First-principles data

Q: What does optB88-vdW//rev-vdW-DF2 give for the reaction TiBr* → Ti* + Br* on Si-terminated TiSi(210) (axes b < c < a) (remark: the same calculation in rev-vdW-DF2 missed its lab check)?
A: The reaction barrier measured from the adsorbed reactant is 1.08 eV.

Q: What does RPBE//rev-vdW-DF2 give for the dissociation step MoO(N(CH3)2)(ad) → MoO(ad) + N(CH3)2(ad) on the Mo(111) slab?
A: The reaction barrier measured from the adsorbed reactant is 0.44 eV.